Simulation summary

Q: What does HSE06 ΔSCF on r2SCAN+rVV10 geometries give for a C atom (in C2H5Cl3Ta; bonded to 2 H, C and Ta) of the adsorbed product of the step O-TaCl4* + BEt3 → O-TaEtCl3* + BEt2Cl (earlier: TaCl5 binds at O-H and loses Cl as HCl) on α-cristobalite SiO2(101) slab with single (Q3) silanols at a coverage of 4.9 nm⁻² (θ = 0.61 nm⁻²) (remark: its lab check passed, but had no case like this; the product may have lower forms)?
A: The C 1s BE (vs. E_vac of the adsorbate-free surface, one-point calibration to experiment) is 289.80 eV.